| Formula | Space group | Case | Method | Remark | Energy of substitution [eV] |
|---|---|---|---|---|---|
| SrCaLa₂In₄ | R3̄m | Sn at the In position (14-fold site), on 1 of 16 sublattice sites | r2SCAN+SOC | doubtful: it includes the strain energy of another functional's geometry | -0.36 |